PtSe2, 2D sheet by r²SCAN+rVV10 → calculated smallest direct gap 1.774 eV
In3GaTe2S2 (P3m1) by MACE-MPA-0+D3(BJ) (machine-learned potential) → shear modulus (Hill average) 10.64 GPa, Young's modulus (Hill average) 27.89 GPa, elastic constant C11 50.74 GPa, elastic constant C12 19.98 GPa, elastic constant C13 11.61 GPa, elastic constant C33 37.77 GPa